Simulation summary

| Compound | Symmetry | Case | Theory | Remark | Result |
|---|---|---|---|---|---|
| CdZnSSe | Pmm2, orthorhombic | - | GGA-PBE | - | hole effective mass (harmonic mean over directions) 0.258 m_0 |
| LuAl₃O₆ | R3, rhombohedral | (11-20)-plane biaxial strain: +2.25% | mBJ | doubtful | hole effective mass (harmonic mean over directions) 3.594 m_0 |
| CdMnTi₂O₆ | R-3, rhombohedral | R-3 configuration, 100% heteroatomic pairs | GGA-PBE | doubtful | hole effective mass (harmonic mean over directions) 4.237 m_0 |
| cubic BaZrO₃ | Pm-3m, cubic | (001)-plane biaxial strain: -1.5% | RPBE | doubtful | hole effective mass (harmonic mean over directions) 1.311 m_0 |
| SnSi₁₁ | Cm, monoclinic | -1.5% uniaxial deformation along [001] | DFT-LDA | - | hole effective mass (harmonic mean over directions) 0.209 m_0 |
| Na2Zn2O3 | P43212 | +2% biaxial strain in the (100) plane, other dimensions held | GGA-PBEsol | - | hole effective mass (harmonic mean over directions) 0.861 m_0; ΔE vs. the undeformed cell 4.958 meV per atom; average in-plane stress (tensile positive) 3.230 GPa |
| ScGe₂SbTe₅ | P3m1, trigonal | [11-20], [0001] shear strain component = +1.5% | DFT-LDA | - | hole effective mass (harmonic mean over directions) 0.109 m_0 |
| ordered GaP₀.₆As₀.₄ | Imm2, orthorhombic | - | GGA-PBEsol | - | hole effective mass (harmonic mean over directions) 0.161 m_0; arithmetic mean of the Voigt and Reuss shear moduli 48.98 GPa; Young's modulus (Voigt–Reuss–Hill average) 121.6 GPa; Poisson's ratio from the Hill-averaged bulk and shear moduli 0.241; Vickers hardness (empirical model) 7.395 GPa |
| Sc₂In₂AlN₅ | Cm, monoclinic | - | GGA-PBE | doubtful | hole effective mass (harmonic mean over directions) 0.726 m_0 |
| ordered GeS₀.₅Se₀.₅ | Pmn2₁, orthorhombic | (010)-plane biaxial strain: +3% | DFT-LDA | doubtful | hole effective mass (harmonic mean over directions) 0.724 m_0 |
| PbSiS₄ | P-4m2, tetragonal | - | r²SCAN+rVV10 | - | hole effective mass (harmonic mean over directions) 1.132 m_0; arithmetic mean of the Voigt and Reuss shear moduli 16.25 GPa; Young's modulus (Voigt–Reuss–Hill average) 41.66 GPa; second-order elastic constant C11 128.2 GPa; second-order elastic constant C12 0.41 GPa |
| Ag₂PbO₂ | C2/c, monoclinic | - | SCAN | doubtful | hole effective mass (harmonic mean over directions) 0.999 m_0 |
| GeSiO4 | P63 | - | WC | - | hole effective mass (harmonic mean over directions) 2.143 m_0 |
| ZrO₂ | P4₂/nmc, tetragonal | (110)-plane biaxial strain: -3.6% | revPBE | doubtful | hole effective mass (harmonic mean over directions) 1.087 m_0 |
| YSc₂AlN₄ | Cm, monoclinic | - | GGA-PBEsol | doubtful: the gap is so narrow that the bands may be inverted | hole effective mass (harmonic mean over directions) 0.419 m_0 |
| InGa₃TeSe₃ | P3m1, trigonal | - | r²SCAN+D4 | - | hole effective mass (harmonic mean over directions) 0.212 m_0 |
| Sr₂ScNbO₆ | P4/mmm, tetragonal | - | PBEsol+U | doubtful | hole effective mass (harmonic mean over directions) 0.749 m_0 |
| CaPbTi₂O₆ | P4mm, tetragonal | under 5 GPa | GGA-PBE | - | hole effective mass (harmonic mean over directions) 0.854 m_0 |
| ordered Ga₀.₅Al₁.₅O₃ | Pm, monoclinic | - | rSCAN | - | hole effective mass (harmonic mean over directions) 0.818 m_0 |
| ordered In₀.₈Al₀.₂P | R3m, rhombohedral | - | GGA-PBE | - | hole effective mass (harmonic mean over directions) 0.163 m_0 |
| ordered Si₀.₂₅Ge₀.₇₅O₂ | C2/m, monoclinic | - | GGA-PBE | - | hole effective mass (harmonic mean over directions) 1.350 m_0 |
| HgZn₂Te₃ | P6₃mc, hexagonal | - | r²SCAN | - | hole effective mass (harmonic mean over directions) 0.180 m_0; arithmetic mean of the Voigt and Reuss shear moduli 19.75 GPa; Young's modulus (Voigt–Reuss–Hill average) 51.76 GPa; second-order elastic constant C11 71.42 GPa; second-order elastic constant C12 33.84 GPa |
| Li₂BiNbO₆ | R-3, rhombohedral | (0001)-plane biaxial strain: +0.5% | r²SCAN | - | hole effective mass (harmonic mean over directions) 2.088 m_0 |
| Li₂TaSbO₆ | R3, rhombohedral | - | GGA-PBE | - | hole effective mass (harmonic mean over directions) 2.187 m_0; arithmetic mean of the Voigt and Reuss shear moduli 100.8 GPa; Young's modulus (Voigt–Reuss–Hill average) 242.5 GPa; second-order elastic constant C11 251.3 GPa; second-order elastic constant C12 46.71 GPa |
| Mg3Sn2O5 | I4/mmm | - | PBEsol+U | - | hole effective mass (harmonic mean over directions) 0.856 m_0 |
| SnZnO₂ | P4mm, tetragonal | - | PBE+D3(BJ) | - | hole effective mass (harmonic mean over directions) 0.854 m_0 |
| m-HfO₂ | - | (100) biaxial strain, ε∥ = -1.5%, ε⊥ = 0 | GGA-PBEsol | doubtful | hole effective mass (harmonic mean over directions) 2.748 m_0 |
| HfZrTi₂O₈ | Cmm2, orthorhombic | -0.5% uniaxial deformation along [100] | AM05 | - | hole effective mass (harmonic mean over directions) 2.136 m_0 |
| InYAl₂N₄ | Cm, monoclinic | - | AM05 | - | hole effective mass (harmonic mean over directions) 1.587 m_0 |
| ordered Sc₀.₅Al₀.₅N | P3m1, trigonal | - | GGA-PBEsol | doubtful | hole effective mass (harmonic mean over directions) 7.827 m_0 |
| Pb2Zr2SSe5 | Amm2 | - | GGA-PBE | doubtful: the gap is so narrow that the bands may be inverted | hole effective mass (harmonic mean over directions) 0.740 m_0 |
| cubic SrSnO3 | Pm-3m | at 2.5 GPa | GGA-PBEsol | doubtful | hole effective mass (harmonic mean over directions) 0.980 m_0 |